Calculated properties

According to RPBE ΔSCF on r²SCAN+rVV10 geometries, a surface Ru atom (bonded to 6 Al and 4 Ru, and to C and Al of the adsorbate; 0.2 Å above the adsorbate-free surface's top heavy atom) beside intact adsorbed AlEt3 on bare RuAl(110) (coverage 1.00 per nm²) (remark: its lab check passed, but had no case like this) has an EB(Ru 3d5/2) − EB(substrate Ru 3d5/2) of 0.24 eV.